Simulation summary

Formula & System & Functional & Remark & Mean bond length of OH bound to 2 cations (at the polarization's negative face) [Å] & Mean Bader charge of OH bound to 2 cations (at the polarization's negative face) [e] & Mean bond length of H2O bound to 1 cation (at the polarization's negative face) [Å] & Mean Bader charge of H2O bound to 1 cation (at the polarization's negative face) [e] \\
\hline
substrate-free HfO₂ film with a thickness of 8 cation layers, cut parallel to the (011) plane of the polar Pca21 crystal & P ∥ c, 3 HF(ads) per face, 37 Å² cell & r2SCAN+rVV10 & not checked against measurements & 2.13 & -0.66 & 2.26 & 0.07 \\